At the r2SCAN on HSE06 geometries level, N on the O site in anatase TiO2 (charge 0, spin 1/2, about C2v symmetry, nucleus: Ti with 5 O at 1.92 to 2.00 Å and 1 N at 2.07 Å, 2.07 Å from the atom with the most spin) (remark: this charge is never the stable one) shows a ⁴⁷Ti QCC of -6.65 MHz and a net spin within the atom's Voronoi cell of 0.005 electrons.